First-principles data

Formula	Case	Functional	Remark	Result
gaseous TiMeF	name: fluoro(methyl)titanium	ωB97M-V//ωB97X-D3(BJ)	-	change in the cation's energy on relaxing from the neutral's geometry -0.21 eV; change in the anion's energy on relaxing from the neutral's geometry -0.02 eV
gaseous SiF3(Me-amd)	name: (N,N'-dimethylacetamidinato)trifluorosilane	ωB97M-V//ωB97X-D3(BJ)	-	change in the cation's energy on relaxing from the neutral's geometry -0.33 eV
gaseous TaF4(SMe)	name: tetrafluoro(methanethiolato)tantalum	ωB97M-V//ωB97X-D3(BJ)	-	change in the cation's energy on relaxing from the neutral's geometry -0.90 eV; change in the anion's energy on relaxing from the neutral's geometry -0.47 eV
gaseous CClBr2I	name: dibromochloroiodomethane	ωB97M-V//ωB97X-D3(BJ)	the ion is at best metastable	change in the cation's energy on relaxing from the neutral's geometry (the cation is rearranged) -0.26 eV